First-principles data

IrRhSi2 (P21/m, No. 11), +1% biaxial strain in the (010) plane; SevenNet-l3i5 (machine-learned potential); volume per atom 14.2 Å³ per atom
NbZn2Al (P4/mmm); HSE06; volume per atom 15.2 Å³ per atom
ZrTiPd2Cu2Al2 (P-4m2, No. 115), +1.5% uniaxial strain along [001]; SevenNet-l3i5 (machine-learned potential); volume per atom 15.3 Å³ per atom
TlInMnSnI6 (R3, No. 146); HSE06; volume per atom 41.6 Å³ per atom
PdInF6 (P21/c, No. 14); PET-MAD-S 1.6 (machine-learned potential); volume per atom 13.6 Å³ per atom
ordered In0.75Ga0.25As (I4/mmm, No. 139), at 0.5 GPa; r²SCAN; volume per atom 21.9 Å³ per atom
In5AlP3Sb3 (P3m1, No. 156); AM05; volume per atom 29.1 Å³ per atom
MnIn2SnO6 (R3, No. 146), -1.5% biaxial strain in the (10-10) plane; PBEsol; volume per atom 12.1 Å³ per atom
Mn3AlB4 (Pmmm, No. 47), +2% biaxial strain in the (001) plane; r²SCAN+rVV10 (remark: doubtful); volume per atom 9.1 Å³ per atom
CsSe3 (P-1, No. 2), +2.4% uniaxial strain along [001]; r²SCAN; volume per atom 36.5 Å³ per atom
AgNaMnTe2 (F222, No. 22); PBEsol; volume per atom 26.1 Å³ per atom
CsCl3 (R-3m); PBEsol; volume per atom 47.6 Å³ per atom